DFT results

Formula, Symmetry, observed, Theory, Crystallographic density D_x [g/cm³], ⟨d_NN⟩ [Å], Cell length a [Å], Average distance from the Ca site to its 8 nearest neighbors [Å]
cubic CaF2, Fm-3m, "density = 3.18 g/cm³ (natural), a = 5.47 Å (fluorite)", DFT (PBEsol), 3.245, 2.350, 5.427, 2.350